Computed values

| compound | space group | case | functional | remark | result |
|---|---|---|---|---|---|
| rutile SnO2 | P42/mnm | Cd on Sn's site | HSE06 hybrid DFT | the host's gap may be too narrow | transition level above valence band (0/-1) 0.93 eV; transition level below conduction band (0/-1) 1.93 eV; transition level above valence band (-1/-2) 1.29 eV; transition level below conduction band (-1/-2) 1.57 eV |
| wurtzite BeO | No. 186 | B interstitial | G0W0@r2SCAN + r2SCAN relaxation energies | a lower state may be missing; an unsure finite-size correction; the host's gap may be too narrow; not converged with the cell's size; not checked against measurements | transition level above valence band (-1/-3) 8.42 eV |
| 4H-SiC | - | Ru interstitial | G0W0@r2SCAN + r2SCAN relaxation energies | a lower state may be missing; less sure for a partly filled d or f shell; the host's gap may be too narrow; not converged with the cell's size; not checked against measurements | transition level above valence band (-1/-2) 2.64 eV |
| α-SnO | - | Na-for-Sn substitution | HSE06 + a hydrogenic model with r2SCAN's band mass | an unsure finite-size correction; this method missed its lab check | transition level above valence band (0/-1) 0.11 eV; transition level below conduction band (0/-1) 0.23 eV |